DFT results

## ZrHfCN (P-6m2, #187)
DFT (LDA) results
D(E) averaged from about 0.2 eV below to about 0.2 eV above EF: 0.243 states/eV per atom

## Pd7V (I4/mmm, #139)
hybrid DFT (HSE06) results
formation energy per atom: -0.23 eV per atom

## ZnMgTi2La4N2 (I4/mmm, #139)
DFT (r2SCAN) results
remark: without LO-TO splitting
maximum zone-center phonon frequency (no LO-TO splitting): 633 cm⁻¹

## NbTa2B4 (Immm, #71)
DFT (PBEsol) results
formation energy per atom: -0.85 eV per atom

## TeAsBr (P3m1)
DFT (LDA) results
bulk modulus K: 35 GPa

## Na3Sc2AlSb3H3 (R3)
hybrid DFT (HSE06) results
remark: without LO-TO splitting
maximum zone-center phonon frequency (no LO-TO splitting): 1497 cm⁻¹

## MoPt2-type Pt2V, -1.5% biaxial strain in the (010) plane
WC results
D(E) averaged from about 0.2 eV below to about 0.2 eV above EF: 0.664 states/eV per atom
average vF: 4.865 10⁵ m/s

## Ge4MgSSe4 (R3m)
DFT (PBEsol) results
remark: doubtful
direction-averaged hole mass mh (harmonic mean): 0.685 m_0

## Ga3InBSb5 (R3m, #160)
HSE03 results
average volume per atom: 28.0 Å³/atom

## AlScCs2Te4 (C2, #5), +2% biaxial strain in the (001) plane
DFT (r2SCAN) results
unit-cell edge length a: 8.624 Å
b-axis length: 13.89 Å
length of lattice vector c: 6.602 Å
ρ_calc: 3.885 g/cc
average nearest-neighbor distance: 3.005 Å
shortest bond length from Te to its first coordination sphere: 2.640 Å

## Ag2Y2Ba2SeS5 (Cm, #8)
DFT (PBEsol) results
remark: without LO-TO splitting
maximum zone-center phonon frequency (no LO-TO splitting): 283 cm⁻¹

## SnAlS2 (R-3m, #166)
AM05 results
average volume per atom: 20.9 Å³/atom

## CdHgTe2 (P3m1, #156), on the lattice of PbCdTe2
rVV10 results
average nearest-neighbor distance: 2.838 Å
average distance from the Hg site to its 3 nearest neighbors: 2.839 Å

## W5ZrN6 (P-3m1, #164)
PET-OMAD-S (machine-learned potential) results
formation energy per atom: -0.28 eV per atom

## LiNa5O6 (R32, #155)
RPA@r2SCAN results
remark: doubtful: the cell and its end members may not have kept one structure
mixing enthalpy with respect to P-6m2 LiO and P-6m2 NaO: 63.17 meV/atom

## Ti4PAsBi2 (P2/m, #10)
BEEF-vdW results
formation energy per atom: -0.53 eV per atom